According to DFT (PBEsol), IrCuAl2 (P-6m2, hexagonal) has a bulk modulus of 161 GPa.
At the r2SCAN meta-GGA level, Ta2WCu (P4/mmm, tetragonal) shows an elastic Debye temperature of 267.8 K.
According to MACE-MPA-0 (machine-learned potential), wurtzite ZnO (P63mc, hexagonal) has a lowest optical phonon at the zone centre (negative if imaginary) of 92.88 cm⁻¹.
At the DFT (PBE) level, MgPbSe2 (R-3m) shows a hole mass (harmonic mean over directions) of 0.258 m_e.